First-principles data

- clean α-Al<sub>2</sub>O<sub>3</sub>(0001) surface, surface Al atom (bonded to 3 O, and to O of the adsorbate; 0.3 Å above the adsorbate-free surface's top heavy atom) beside intact adsorbed H2O2, coverage 0.73 per nm²: r2SCAN ΔSCF on r2SCAN+rVV10 geometries Al 2p3/2 binding energy shift relative to the substrate peak 0.15 eV, initial-state Al 2p3/2 chemical shift referenced to the substrate signal -0.32 eV, final-state contribution to the Al 2p3/2 core-level shift relative to the substrate peak 0.47 eV